Computed values

Q: What does PBE give for Ta3Pb3SeS5 [P31m]?
A: The formation energy is -0.89 eV per atom.